Simulation summary

- rhombohedral LaAlO3 (R-3c), Ca on La's site, in its lowest form at each charge: hybrid DFT (HSE06) (remark: rough, as the host's stress is far from linear; the supercell may bias an open shell's anisotropy; it may have changed its form; not checked against measurements) change in defect formation energy at +1% strain under uniaxial stress along [100] for charge state +1, most favorable orientation, Fermi level at the VBM 1 meV